Computed values

formula & symmetry & method & result \\
\hline
Sr$_2$Pt & #225 & DFT-r2SCAN & imaginary part of the interband dielectric function at 0.5 eV 40; imaginary part of the interband dielectric function at 0.75 eV 28; imaginary part of the interband dielectric function at 1 eV 24; imaginary part of the interband dielectric function at 1.25 eV 24; imaginary part of the interband dielectric function at 1.5 eV 25; imaginary part of the interband dielectric function at 2 eV 13 \\
BaSrGaSi & Amm2 & DFT-r2SCAN & volume-normalized absorption cross section of a small nanosphere in water (400–700 nm) 15 μm²/μm³; volume-normalized absorption cross section of a small nanosphere in water (700–1350 nm) 5.2 μm²/μm³ \\
K3La3USe8 & R-3m & r2SCAN+rVV10 & ΔE$_f$ -2.0 eV/atom \\
YScCu$_2$ & #123 & DFT-r2SCAN & average Bader charge of Y 1.48 e; average Bader charge of Sc 1.49 e; average Bader charge of Cu -1.49 e \\